Simulation summary

crystal, system, functional, remark, result
NiSi(111) slab with one Zr atom substituted at the Ni site 0.3 Å below its Ni/Si-terminated surface, "c > a > b cell setting, Zr does not stay on the site when relaxed", RPBE on rescaled rev-vdW-DF2 geometries, the same calculation in rev-vdW-DF2 missed its lab check on pure metals; a host atom moved far off its site, "reaction energy for substituting Zr for Ni, consuming solid Zr and forming ferromagnetic solid Ni -0.19 eV"
Ta in place of one Ti atom 1.0 Å below the Si-terminated C54-TiSi2(111) surface, axes a < b < c, rev-vdW-DF2, this method missed its lab check on pure metals; the clean surface is partly reconstructed, "E_sub (Ta replacing Ti, solid Ta and Ti as references) 0.50 eV; E_seg (vs. equivalent site 4.7 Å deep, negative when this site is preferred) 0.18 eV"